{"compound": "Mo5WN6", "space_group": "#12", "method": "DFT (PBE)", "d_min(W–first shell) [angstrom]": 2.170, "maximum first-shell bond length around tungsten [angstrom]": 2.171}
{"compound": "WCrO6", "space_group": "P21", "method": "DFT (PBEsol)", "d_min(W–first shell) [angstrom]": 1.783, "maximum first-shell bond length around tungsten [angstrom]": 2.140}
{"compound": "MoWO6", "space_group": "#4", "system": "[010] axis strained uniaxially by +1.5%", "method": "DFT (PBEsol)", "remark": "doubtful", "d_min(W–first shell) [angstrom]": 1.773, "maximum first-shell bond length around tungsten [angstrom]": 2.128}
{"compound": "Mo2WN3", "space_group": "#12", "method": "DFT (PBEsol)", "d_min(W–first shell) [angstrom]": 2.150, "maximum first-shell bond length around tungsten [angstrom]": 2.164}
{"compound": "MoW3Nb4", "space_group": "#6", "method": "r2SCAN meta-GGA", "d_min(W–first shell) [angstrom]": 2.759, "maximum first-shell bond length around tungsten [angstrom]": 2.819}
{"compound": "LiInW2O8", "space_group": "C2/c", "method": "DFT (PBEsol)", "d_min(W–first shell) [angstrom]": 1.796, "maximum first-shell bond length around tungsten [angstrom]": 2.167}
{"compound": "VWHf2O8", "space_group": "#12", "method": "DFT (PBE)", "d_min(W–first shell) [angstrom]": 1.953, "maximum first-shell bond length around tungsten [angstrom]": 2.003}
{"compound": "Sn2WNbS8", "space_group": "#8", "method": "PBE+D3(BJ)", "d_min(W–first shell) [angstrom]": 2.352, "maximum first-shell bond length around tungsten [angstrom]": 2.445}